Computed values

Compound	Space group	Case	lab value	Method	Remark	Electron band mass [m₀]
Ba4Zr3SnO12	P4/mmm	biaxially strained by -2% in the (001) plane	-	DFT-PBEsol	-	0.58
AlBi2FeO6	R3	lattice parameters set to ScBi2FeO6 values	-	DFT-PBEsol	doubtful	5.96
Sn2AsF	Pmn2_1	-	-	rev-vdW-DF2	-	0.22
ordered In0.6Al0.4Sb	I-4m2	-	-	LAK	-	0.04
ordered Ba0.5Sr0.5TiO3	P4/mmm	biaxially strained by -1.5% in the (001) plane	-	DFT-PBE	-	0.58
18R-ZnS	R3m	-	ZnS (hexagonal (C6v)): electron mass 0.28 m_e (single crystal)	mBJ	-	0.27
ordered GaAl0.5In0.5O3	R3	-	-	DFT (r2SCAN)	-	0.25
YAlO3	R-3c	-	-	DFT-PBE	-	1.07
CsGeI2Br	Fmmm	-	-	DFT (LDA)	doubtful	0.16
PbSnS2	-	2D slab, biaxially strained in plane by -0.75%	-	DFT-PBE	-	0.19
Rb2ScAgBr6	Fm-3m	+3% biaxial strain in the (111) plane	-	DFT-PBE	-	0.53
Mg2GeSiN4	Pc	-	-	GLLB-SC	-	0.33
NaNbO3	Amm2	-3% axial strain in the [010] direction	-	GLLB-SC	-	0.61
ordered ZnSe0.2Te0.8	Imm2	-	-	DFT-PBEsol	-	0.08
Ge6SeTe5	Cm	biaxially strained by +1% in the (001) plane	-	SCAN	-	0.22
ZrO2	P4_2/nmc	at 7.5 GPa	-	PBE+SOC	-	0.75